BaCaGeTe4 in I-4
functional: r2SCAN
electronic permittivity by r2SCAN: 7.56

CsMgB$_3$F$_{12}$ in R$\bar{3}$
functional: r2SCAN
electronic permittivity by r2SCAN: 1.81

PtP$_2$S$_6$ in C2/m
functional: r2SCAN
electronic permittivity by r2SCAN: 6.02

ordered In$_{0.5}$Al$_{0.5}$Sb in P$\bar{4}$m2
functional: r2SCAN
electronic permittivity by r2SCAN: 11.98

KGa2Te6Cl9 in P1
functional: r2SCAN
electronic permittivity by r2SCAN: 4.09

Al$_3$YO$_6$ in C2/c
functional: r2SCAN
electronic permittivity by r2SCAN: 3.26

BiBaS$_2$F in P4/nmm
functional: r2SCAN
electronic permittivity by r2SCAN: 9.81

CuCsPoTe$_3$ in P2$_1$2$_1$2$_1$
functional: r2SCAN
electronic permittivity by r2SCAN: 12.84

ScF3 in P6322
functional: r2SCAN
electronic permittivity by r2SCAN: 2.33

barium chloride (BaCl$_2$) in P4$_2$/mnm
functional: r2SCAN
electronic permittivity by r2SCAN: 2.46

orthorhombic BiSbSe3 in Pnma
functional: r2SCAN
electronic permittivity by r2SCAN: 15.12

boron nitride (BN) in R3m
functional: r2SCAN
electronic permittivity by r2SCAN: 4.44
experiment: BN (phase not stated): electronic permittivity 4.5

SrZrO3 in C2/c
functional: r2SCAN
electronic permittivity by r2SCAN: 3.28

BaC2 in I4/mcm
functional: r2SCAN
electronic permittivity by r2SCAN: 4.13

wurtzite cadmium telluride
functional: r2SCAN
electronic permittivity by r2SCAN: 7.23
experiment: CdTe (F-43m): electronic permittivity 7.13

germanium nitride (Ge$_3$N$_4$) in P$\bar{4}$3m
functional: r2SCAN
electronic permittivity by r2SCAN: 5.27